| Crystal | Space group | Theory | Mass density [g/cc] | Mean nearest-neighbor separation [Å] | Unit-cell parameter a [Å] | b [Å] | Lattice constant c [Å] | Average of the 4 shortest interatomic distances from the C site [Å] |
|---|---|---|---|---|---|---|---|---|
| C₃Si₅ | Amm2, no. 38 | DFT (PBEsol) | 2.949 | 1.839 | 3.221 | 5.814 | 10.61 | 1.815 |